crystal & symmetry & theory & remark & E$_{form}$ [eV atom⁻¹] \\
\hline
rhombohedral Mg$_{2}$HgBeSe$_{4}$ & R3m, No. 160 & MACE-MPA-0 (machine-learned potential) & - & -0.79 \\
tetragonal Ga$_{2}$BaTe$_{4}$ & P4/nbm, No. 125 & r²SCAN & - & -0.95 \\
tetragonal RhW$_{4}$ & I4/mmm, No. 139 & r²SCAN & - & 0.21 \\
cubic AlCu$_{4}$Sc & F$\bar{4}$3m, No. 216 & MS-B86bl & - & -0.32 \\
rhombohedral Nb$_{5}$TiN$_{6}$ & R32, No. 155 & OFR2 & - & -1.46 \\
hexagonal CdBaGe & P6$_{3}$/mmc, No. 194 & r²SCAN & - & -0.58 \\
trigonal Y$_{3}$GeTe$_{2}$ & P$\bar{3}$m1, No. 164 & r²SCAN & - & -1.49 \\
MgTi2Ir & Fm-3m & optPBE-vdW & - & -0.37 \\
tetragonal Rh$_{2}$Mo$_{5}$Ta & P$\bar{4}$m2, No. 115 & PBEsol & - & -0.07 \\
monoclinic Hg$_{8}$S$_{6}$TeSe & Pm, No. 6 & optB88-vdW & - & -0.42 \\
tetragonal V$_{4}$Zr$_{3}$HfGe$_{4}$ & I4mm, No. 107 & LDA & doubtful: it includes the strain energy of another functional's geometry & -0.71 \\
rhombohedral Al$_{3}$In$_{2}$P$_{2}$Sb$_{3}$ & R3m, No. 160 & LDA & - & -0.20 \\